We ran r2SCAN+rVV10 on the reaction SiH4(g) + Cl* → SiH3* + HCl(g) (exchange with a surface group; the two bonds swap partners) at a surface Si atom on Si(111):Cl (A_cell = 1.15 nm²) (remark: its k-points omit Γ, so the gap may be too wide) and found that its post-reaction slab LUMO (vs. vacuum, any volatile product removed) is -4.64 eV.

We ran HSE on Ir on Al's site in α-Al2O3 (R-3c) (charge -3, spin 1/2, about C1 symmetry, nucleus: O with 3 Al at 1.78 to 1.88 Å, 2.55 Å from the atom with the most spin) (remark: this charge is never the stable one) and found that its a_iso(¹⁷O) is -16.0 MHz, its anisotropic ¹⁷O hyperfine coupling constant b (A∥ = a + 2b) is -3.25 MHz, its ¹⁷O quadrupole coupling constant is 2.80 MHz, its quadrupolar asymmetry parameter ηQ is 0.78, its net unpaired spin inside the atomic Voronoi polyhedron is 0.024 electrons and its local s-channel spin population (PAW-sphere projection) is 0.002 electrons.

We ran harmonic transition-state theory on RPBE//rev-vdW-DF2 on the reaction Rh(EtCp)(cod)* → Rh(EtCp)* + cod* on Rh(211) (cod: 1,5-cyclooctadiene) (remark: the barrier may be far too high, as the path may not begin at the reactant's lowest pose; DFT didn't follow the whole path) and found that its reactive sticking coefficient at 300 °C (log10) is -11.8.

We ran harmonic transition-state theory on optB88-vdW//rev-vdW-DF2 on the decomposition of surface-bound MoO2Cl2 to surface-bound MoOCl2 and O on Mo(110) with 3.6 coadsorbed CH3 per nm² (slab cell with a surface area of 1.12 nm²) (remark: the same calculation in rev-vdW-DF2 missed its lab check on clean surfaces' barriers; may be too fast, as any rise to the separated fragments isn't counted) and found that its lg(k_fwd/s⁻¹) at 200 °C is 11.2, its lg(k_fwd/s⁻¹) at 300 °C is 11.5, its lg(k_fwd/s⁻¹) at 400 °C is 11.6 and its log10 of the reactive sticking probability at 300 °C, assuming no blocking by the layer is 0.0.

When a CuInP2S6-type CuBiP2Se6 monolayer (relaxed from a polar start, dipole up) is calculated with DFT-LDA (remark: the same calculation in r2SCAN+rVV10 missed its lab check; another form is lower than the polar one), the vertical position of the mobile cation relative to the layer centre (positive up) is 1.255 Å.

When the etch step (*N)2(*NH)SiF + HF(g) → (*N)2SiF2···*NH2 (HF adding across the Si-N back bond (to *NH)) on β-Si3N4(0001) with a mixed termination of 6.0 OH nm⁻² and 6.0 NH nm⁻² (A_cell = 1.50 nm²) is calculated with transition-state theory on RPBE//r2SCAN+rVV10 (remark: r2SCAN+rVV10 missed its lab check on barriers; the surface is metastable, as it has a lower form), the common logarithm of the rate coefficient in s⁻¹ for crossing the barrier from the adsorbed state at 25 °C is -14.7 and the common logarithm of the rate coefficient in s⁻¹ for crossing the barrier from the adsorbed state at 250 °C is -3.1.

When the gas-phase ligand exchange Sc(Me-amd)3 + AlH3 → ScH(Me-amd)2 + AlH2(Me-amd) (Me-amd: N,N'-dimethylacetamidinate) is calculated with ωB97X-D3(BJ), the d(Sc–H) of the new bond in the first product is 1.84 Å, the Mayer bond order (MBO) of the newly formed Sc–H bond in the first product is 0.91, the Hirshfeld charge of Sc in the first product is 0.51 e, the r_Al–N (new bond in product 2) is 1.93 Å, the second-product Mayer bond order for the newly created Al–N bond is 1.31 and the Hirshfeld charge on Al in the second product is 0.39 e.

We ran HISS on a N–H defect pair (N_O–H_i) in monoclinic Ga2O3 (O site, CN = 3 (Ga), d_avg = 1.91 Å, M = 1 μB (q = +3), 0 μB (q = +2), metastable at q = +2) (remark: the pair isn't bound at some charges; such values missed their lab check) and found that its vertical emission energy for radiative electron capture at charge state +3 is 1.21 eV and its vertical optical ionization energy, electron to the conduction band, initial charge state +2 is 4.81 eV.

When the aqueous equilibrium [Rh(H2O)6]³⁺ + C3H4N2 ⇌ [Rh(C3H4N2)(H2O)5]³⁺ + H2O (ligand, in any protonation state: imidazole) is calculated with LC-ωPBE-D3(BJ)/SMD//B3LYP-D4 with no outer waters (remark: the same calculation in ωB97M-V/SMD missed its lab check; the method's mean absolute error on like measurements is 10.4 log units), the log stability constant (log₁₀ K) at 25 °C is 15.1.

When an O atom (bonded to 2 In and 1 Ga; 2.63 Å from the defect) at an O vacancy with one H 6.8 Å away (charge +1; as H on metal; the missing O was bonded to 2 In, 1 Ga and 1 Zn; the metals nearest to the vacant site are Zn at 1.9 Å, In at 1.9 Å, Ga at 2.3 Å, In at 2.5 Å and In at 3.4 Å) in a-InGaZnO (In:Ga:Zn = 3:2:1) is calculated with r²SCAN (remark: not checked against measurements; a learned potential made the glass; includes a lasting rearrangement of the glass; without the cell's charged background, about 0.2 eV higher per unit of positive charge; with the core hole its sign may differ), the initial-state O 1s core-level shift (CLS) from the mean O binding energy in the defect-free film is -0.05 eV and the initial-state O 1s core-level binding energy shift relative to the same atom in the defect-free structure is 0.15 eV.

When the aqueous equilibrium [Sn(C2H8NO)(OH)(H2O)3]²⁺ ⇌ [Sn(C2H7NO)(OH)(H2O)]⁺ + 2 H2O + H⁺ (ligand, in any protonation state: ethanolamine) is calculated with PBE0-D3(BJ)/SMD//B3LYP-D4 with no outer waters and a literature proton hydration energy (remark: the same calculation in ωB97M-V/SMD missed its lab check; the method's mean absolute error on like measurements is 4.1 log units), the pK_a at 25 °C is 0.6.

When the etch reaction MnCl2(s) + 2 CNCH3(g) → MnCl2(CNCH3)2(g) of MnCl2 (bulk) (R-3m) is calculated with r2SCAN+rVV10, the ΔE_rxn per atom removed (overall reaction) is 0.40 eV.